Calculated properties

Crystal; Space group; System; Method; Remark; Result
ordered Mg0.5Zn0.5S (010); Pmc21; 6.8 Å thick; mBEEF; -; ionization energy 6.7 eV
ordered Mg0.5Hg0.5S; Cm; -; HISS; -; mean electron effective mass 0.20 m_e
KP2BiSe6; P21; Sn-on-Bi substitution (Sn_Bi), 1 out of 4; r2SCAN+rVV10; -; "net spin moment of the cell 1 μB; largest spin moment on one atom 0.157 μB"
ordered Mg0.5Hg0.25Zn0.25Te; P-4m2; In-on-Zn substitution (In_Zn), 1 out of 4; BLYP; doubtful: it includes the strain energy of another functional's geometry; substitution energy 0.5 eV